Calculated properties

strontium nickelate (SrNiO3) (P6_3mc, hexagonal) by PBEsol+DMFT => largest lasting magnetic moment of any d shell in the paramagnetic regime 0.000 μ_B, max. instantaneous d moment 1.175 μ_B
titanium monofluoride (TiF) (R-3m, rhombohedral), +2% (0001) biaxial strain by PBEsol+DMFT => largest lasting magnetic moment of any d shell in the paramagnetic regime 0.078 μ_B, max. instantaneous d moment 1.553 μ_B, QP mass enhancement 1.257
CoInSc2 (P4/mmm, tetragonal) by PBEsol+DMFT => largest lasting magnetic moment of any d shell in the paramagnetic regime 0.601 μ_B, max. instantaneous d moment 1.526 μ_B, QP mass enhancement 1.788
gupeiite (triiron silicide) by PBEsol+DMFT => largest lasting magnetic moment of any d shell in the paramagnetic regime 2.353 μ_B, max. instantaneous d moment 2.615 μ_B
CoNi3S4 (P-43m, cubic) by PBEsol+DMFT => largest lasting magnetic moment of any d shell in the paramagnetic regime 0.343 μ_B, max. instantaneous d moment 1.533 μ_B, QP mass enhancement 1.405
MgO4Ru (Pnc2, orthorhombic), +1.6% (001) biaxial strain by PBEsol+DMFT => largest lasting magnetic moment of any d shell in the paramagnetic regime 0.615 μ_B, max. instantaneous d moment 1.792 μ_B, QP mass enhancement 1.455
Cl2CoF4Sn (P-1, triclinic) by PBEsol+DMFT => largest lasting magnetic moment of any d shell in the paramagnetic regime 2.911 μ_B, max. instantaneous d moment 2.929 μ_B
Al2Si2Ti (P-3m1, trigonal) by PBEsol+DMFT => largest lasting magnetic moment of any d shell in the paramagnetic regime 0.213 μ_B, max. instantaneous d moment 1.694 μ_B, QP mass enhancement 1.207